DFT results

According to r2SCAN, PtRh4Ru4 in I4/mmm has a spectral width of the hyperbolic regime of 0.00 eV and an average interband contribution to Im(ε) in the 800–2500 nm range of 130.
At the r2SCAN level, Ca3Pt2 in R-3 shows a spectral width of the hyperbolic regime of 0.00 eV and an average interband contribution to Im(ε) in the 800–2500 nm range of 30.
At the r2SCAN level, InPdZn in Cmcm shows a spectral width of the hyperbolic regime of 0.00 eV and an average interband contribution to Im(ε) in the 800–2500 nm range of 32.
According to r2SCAN, FeGeMg in P4/nmm has a spectral width of the hyperbolic regime of 0.00 eV and an average interband contribution to Im(ε) in the 800–2500 nm range of 22.
According to r2SCAN, AgBaMg4 in Pmma has a spectral width of the hyperbolic regime of 0.00 eV and an average interband contribution to Im(ε) in the 800–2500 nm range of 36.
At the r2SCAN level, AgAu5Nb4 in P4/mmm shows a spectral width of the hyperbolic regime of 0.00 eV and an average interband contribution to Im(ε) in the 800–2500 nm range of 44.
According to r2SCAN, MgSn4 in P21/c has a spectral width of the hyperbolic regime of 0.00 eV and an average interband contribution to Im(ε) in the 800–2500 nm range of 57.
According to r2SCAN, Mo2Nb3W in Imma has a spectral width of the hyperbolic regime of 0.00 eV and an average interband contribution to Im(ε) in the 800–2500 nm range of 31.
According to r2SCAN, Sr2MgPt in Cmcm has a spectral width of the hyperbolic regime of 0.00 eV and an average interband contribution to Im(ε) in the 800–2500 nm range of 29.
According to r2SCAN, BaMg4Sr3 in P4/mmm has a spectral width of the hyperbolic regime of 0.00 eV and an average interband contribution to Im(ε) in the 800–2500 nm range of 21.
At the r2SCAN level, Sc2Ag in I4/mmm shows a spectral width of the hyperbolic regime of 0.00 eV and an average interband contribution to Im(ε) in the 800–2500 nm range of 24.
At the r2SCAN level, Al2LaPt in Cmcm shows a spectral width of the hyperbolic regime of 0.00 eV and an average interband contribution to Im(ε) in the 800–2500 nm range of 27.